DFT results

A (11-20)-oriented surface of RaCd2As2 (P-3m1) (4.5 Å thick) was studied in TM, where its CBM depth below vacuum equals 2.9 eV.
The (010) surface of Ba2SrWO6 (C2/m) (9.0 Å film) was studied in rMS-RPBEl, where its CBM depth below vacuum equals 2.2 eV.
The (100) surface of In4GaP4As (I-4m2) (6.2 Å film) was studied in vdW-DF2, where its CBM depth below vacuum equals 4.9 eV.
Neutral antisite bismuth on the antimony sublattice (BiSb) in a sheet of BiSbTe3 (cell size N_atoms = 20) was studied in GGA-PBEsol, where its CBM depth below vacuum equals 4.3 eV.
Within r²SCAN, a (010)-oriented surface of Cd3Se2Te (Fdd2) (6.6 Å thick) is found to have a CBM depth below vacuum of 3.9 eV.
Within HISS, the (010) surface of Ba2ThAg2Se5 (C2/m) (8.7 Å film) is found to have a CBM depth below vacuum of 2.9 eV.
A (001)-oriented surface of ZrSi2O6 (C2/c) (7.6 Å thick) was studied in r2SCAN+rVV10, where its CBM depth below vacuum equals 2.8 eV.
A (100)-oriented surface of NaAgF2 (R-3m) (13.6 Å thick) was studied in r²SCAN, where its CBM depth below vacuum equals 3.7 eV.
Within GGA-PBEsol, a (11-20)-oriented surface of Pb4SnSeTe4 (R-3m) (9.0 Å thick) is found to have a CBM depth below vacuum of 3.9 eV.
The (11-20) surface of CsSrBiBr6 (P312) (15.3 Å film) was studied in r²SCAN, where its CBM depth below vacuum equals 3.5 eV.
A freestanding sheet of InGaS2Se (Cmc2_1) (3 monolayers) was studied in rVV10, where its CBM depth below vacuum equals 5.2 eV.
Within HISS, a (010)-oriented surface of Bi2AsS2 (C2/m) (4.0 Å thick) is found to have a CBM depth below vacuum of 3.7 eV.